DFT results

compound & space group & system & functional & remark & principal ¹⁷O hyperfine value (smallest in size) [MHz] & principal ¹⁷O hyperfine value (middle in size) [MHz] & principal ¹⁷O hyperfine value (largest in size) [MHz] & core-polarization part of the isotropic ¹⁷O hyperfine coupling [MHz] \\
\hline
ordered Hf₀.₅Zr₀.₅O₂ & Pc & Y replacing Zr, polar orthorhombic phase, Hf and Zr in alternate (001) planes, charge 0, spin 1/2, about C1 symmetry, nucleus: O with 2 Hf at 2.11 to 2.16 Å, 1 Y at 2.38 Å and 1 O at 2.39 Å, with the most spin & HSE06 & a lower, rearranged state exists & 52.2 & 53.5 & -254 & 87.6 \\
wurtzite ZnO & P63mc & Pd on Zn's site, charge +1, spin 3/2, about C3v symmetry, nucleus: O with 4 Zn at 1.96 to 1.97 Å, 5.0 Å from the atom with the most spin, mean of 3 alike & HSE06 & - & -0.24 & -0.24 & -1.57 & 0.30 \\